Calculated properties

Within DFT-PBEsol, migration of the copper interstitial in monoclinic Ga2O3 (path: the lowest for long-range travel along one line, charge +2) (remark: a rival form or path lies close; the supercell may bias an open shell's anisotropy; not checked against measurements) is found to have a lowest principal value of the saddle's elastic dipole less the ground state's orientation average (positive if it expands the crystal) of -10.5 eV, a middle principal value of the saddle's elastic dipole less the ground state's orientation average (positive if it expands the crystal) of 2.5 eV and a highest principal value of the saddle's elastic dipole less the ground state's orientation average (positive if it expands the crystal) of 2.9 eV.
Within PW6B95-D3(BJ)//ωB97X-D3(BJ), gaseous CoHCl3 (remark: spin-contaminated; a species has a lower, rearranged form) is found to have an energy of the quartet relative to the doublet of 22.2 kJ/mol.
The reaction NH3(g) → NH2* + H* (dissociative adsorption; NH2 goes to the Al atom and H to the N atom) at two bonded surface atoms (bare Al and bare N) on clean GaN(10-10) surface (surface cell area 1.32 nm²) was studied in r²SCAN+rVV10, where its zero-point correction to the activation barrier (from the adsorbed state) equals -0.15 eV, its zero-point correction to the transition-state energy (relative to the separated reactants) equals -0.03 eV and its zero-point correction to the adsorption energy before reaction equals 0.12 eV.
Within transition-state theory on RPBE//r²SCAN+rVV10, the reaction N-Hf(NH2)2(NMe2)* + NH3 → N-Hf(NH2)3* + HNMe2 (co-reactant's ligand exchange; following N-H* + Hf(NMe2)4 → N-Hf(NMe2)3* + HNMe2 and then N-Hf(NMe2)3* + NH3 → N-Hf(NH2)(NMe2)2* + HNMe2 and then N-Hf(NH2)(NMe2)2* + NH3 → N-Hf(NH2)2(NMe2)* + HNMe2; the grafted Hf is bonded to one N, one NH and one NH2 of the surface) on β-Si3N4(0001) with 6.0 surface NH2 and 6.0 surface NH species per square nanometre (surface cell area 1.50 nm²) (remark: r2SCAN+rVV10 missed its lab check on barriers; the products lie above the transition state) is found to have a log10 of the rate constant of crossing the barrier in s⁻¹ (from the adsorbed state, 300 °C) of 7.7 and a log10 of the rate constant of crossing the barrier in s⁻¹ (from the adsorbed state, 400 °C) of 8.5.
Within PBE0-D3(BJ)//ωB97X-D3(BJ), gaseous Ni(CO) (name: carbonylnickel) (remark: not checked against measurements; the double hybrid and the other functionals disagree) is found to have a vertical ionization energy of 7.60 eV.
the electron-impact fragmentation of TiHCl gas into the cation TiH⁺ and the atomic anion Cl⁻ was studied in r²SCAN-D4//ωB97X-D3(BJ) (remark: not checked against measurements), where its thermochemical threshold energy at 0 K equals 8.12 eV.
Within B2GP-PLYP-D3(BJ)//ωB97X-D3(BJ), the gas-phase dissociative electron attachment e⁻ + Mo(NtBu)(OH)2 → Mo(NtBu)(OH) + OH⁻ (remark: not checked against measurements; a ground state's spin is unsure) is found to have a thermochemical threshold energy at 0 K of 2.64 eV.
A C atom (bonded to 2 H, O and C; one of 4 alike) of gaseous tetraethoxozirconium (Zr(OEt)4) (isolated, in vacuum) was studied in RPBE ΔSCF on r²SCAN+rVV10 geometries (remark: its lab check passed, but lacked some of these elements), where its core-level C 1s binding energy (from the vacuum level, calibrated to one measured line) equals 291.66 eV and its core-level C 1s binding-energy shift (relative to C bonded to 4 H in gaseous CH4) equals 0.82 eV.
Within DFT-r2SCAN, Si(Ti) in anatase TiO2 is found to have a unpaired electrons (charge +3) of 1, a unpaired electrons (charge +2) of 0.0 and a unpaired electrons (charge 0) of 0.0.
Within BEEF-vdW on rev-vdW-DF2 geometries, an ordered monolayer of the thiol C11H22S (R-SH → RS* + ½ H2, R = undec-10-enyl) on unmodified molybdenum (110) (areal density 4.09 nm⁻², 2-molecule supercell) (remark: not checked against measurements) is found to have a reaction energy per molecule (from the uncoated surface and the gas, negative if favourable) of -2.86 eV and a work function of the uncoated surface of 4.80 eV.
Within scalar-relativistic r²SCAN, a free pair of neutral zirconium and barium atoms (lowest state found, positive when the dipole vector (− to +) points toward Ba) is found to have a dipole moment (0.35 Å apart) of -3.54 D, a dipole moment (0.4 Å apart) of -4.09 D, a dipole moment (0.45 Å apart) of -3.50 D, a dipole moment (0.5 Å apart) of -2.57 D, a dipole moment (0.6 Å apart) of -1.62 D and a dipole moment (0.7 Å apart) of -0.73 D.
Within rev-vdW-DF2, a single H adatom on bare TiN(111), ending in Ti (remark: the program warned about an electronic state) is found to have a distance to the nearest Ti atom (at its lowest site) of 1.98 Å, a height above the clean surface's outermost atom (at its lowest site) of 1.00 Å, a Bader charge (at its lowest site) of -0.68 e and a magnitude of its Hirshfeld spin moment (at its lowest site) of 0.02 μB.